Computed values

When Cs3Fe2AuAl2H12 (P-1) is calculated with r²SCAN+rVV10, the net magnetic moment is 0.00 μB/atom.
We ran r2SCAN meta-GGA on a CaMg2Bi2(20-21) slab (P-3m1) and found that its surface energy is 0.54 J/m2.
We ran optB86b-vdW on Sn5Se4S (R-3m) and found that its net magnetic moment is 0.00 μB/atom.
When Li2Ti3Pt2AuIn3 (I-4m2) is calculated with HSEsol, the static dielectric constant is 27.5.
We ran r2SCAN meta-GGA on Ta4C3S2 (P3m1) (remark: the magnetic order is undecided) and found that its largest atomic moment is 0.24 μB, its magnetisation is 0.03 T and its size of the spin polarisation at Fermi level is 11 %.
We ran HSE06 hybrid DFT on Na3Cu3SeS2 (Pmmn) and found that its theoretical least direct gap is 1.51 eV and its theoretical band gap with spin-orbit coupling is 1.49 eV.
When HfTiN2 (R-3m) is calculated with DFT (PBEsol), the shear modulus is 179 GPa and the Young's modulus is 444 GPa.
We ran the Boltzmann equation for a metal (on r²SCAN's electron-phonon coupling, with PBEsol's spin-orbit correction) on Th2CH2 (P-3m1) (spin-orbit: if heavy) and found that its phonon-limited resistivity at 300 K is 19.18 μΩ cm, its phonon-limited resistivity at 300 K along the best direction in r2SCAN, with any correction for spin-orbit coupling is 16.68 μΩ cm, its ratio of the highest to the lowest resistivity by direction in r2SCAN, with any correction for spin-orbit coupling is 1.24, its mean free path of electrons at 300 K in r2SCAN, with any correction for spin-orbit coupling is 12.8 nm, its Drude lifetime of the electrons at 300 K in r2SCAN, with any correction for spin-orbit coupling is 20.0 fs and its resistivity at 300 K of a square wire 8 nm wide in r2SCAN, with any correction for spin-orbit coupling is 43.6 μΩ cm.
We ran rev-vdW-DF2 on ZnAs2Cl2 (R-3m) and found that its theoretical least direct gap is 1.51 eV.
When Cu2BeGeTe4 (I-4) is calculated with HSE06+D3, the formation energy is -0.21 eV/atom.
We ran HSE06 with spin-orbit coupling on GePo (P213) and found that its excess of the least direct gap over the band gap by HSE06 with spin-orbit coupling is 0.24 eV and its narrowing of HSE06's band gap by spin-orbit coupling is 0.44 eV.
When a beta-NaFeO2-type zinc germanium dinitride(320) slab is calculated with r²SCAN+rVV10 (remark: may be polar), the surface energy is 2.24 J/m2.